Computed values

* Cs₂HgF₄ [I4/mmm], +3% biaxial strain in the (001) plane: DFT-PBE calculated E_g 2.38 eV
* Hf3TiSSe7, sheet: DFT-PBEsol (remark: doubtful: the gap is so narrow that the bands may be crossed or inverted) calculated E_g 0.09 eV